{"formula": "cubic silicon carbide", "sg": "No. 216", "case": "Si-site V at the (111) ISF, +1 charge state, referenced to the corresponding bulk site on the energetically favored side of the polar fault", "xc": "r²SCAN (VASP)", "remark": "not checked against measurements; uncertain by about 0.01 eV from the potential step across the fault", "E_site at d = 0.3 Å from the fault center (cation-face side, hexagonal layer) [eV]": 0.131, "site energy at 2.2 Å from the fault center toward the anion face (hexagonal stacking) [eV]": 0.218, "E_seg (cubic stacking, 2.8 Å from the fault midplane toward the cation face) [eV]": 0.031, "site energy E_site in cubic (ABC) stacking at a distance of 4.7 Å from the central plane of the fault in the anion-face direction [eV]": 0.250, "site energy E_site in cubic (ABC) stacking at a distance of 12.3 Å from the central plane of the fault in the anion-face direction [eV]": 0.244}
{"formula": "cubic niobium", "sg": "No. 229", "case": "self-supporting film (orientation (111), thickness 0.48 nm), thickness of 5 atomic planes", "xc": "RPBE on rescaled r²SCAN geometries", "N(EF) [states/(eV atom)]": 1.02}
{"formula": "thermal ALD of Mo on Mo(110) from Mo(N(CH3)2)4, then O2, then H2", "case": "doses: 10 Pa for 2 s then 100 Pa for 10 s then 100 Pa for 10 s, with 5 s purges", "xc": "a mean-field microkinetic model on RPBE//rev-vdW-DF2 (worse than guessing on published processes)", "remark": "this model missed its lab check; the model has no sink for the precursor's carbon, so any that stays limits growth; saturation is unsure, as dense layers rebuild the surface; no growth of Mo, with solid Mo4O11 favoured; that may be false, as this functional puts deposition too far uphill", "net growth per cycle of molybdenum at a deposition temperature of 100 °C [atoms/nm²]": 0.00, "net growth per cycle of molybdenum at a deposition temperature of 200 °C [atoms/nm²]": 0.00, "net growth per cycle of molybdenum at a deposition temperature of 300 °C [atoms/nm²]": 0.00}
{"formula": "P–Mo pair (neutral atoms, isolated)", "case": "lowest electronic state found, head-on collision, vs. center-of-mass energy", "xc": "scalar-relativistic ωB97M-V", "remark": "not checked against measurements", "closest-approach distance at 1000 eV [angstrom]": 0.529, "closest-approach distance at 3000 eV [angstrom]": 0.3581}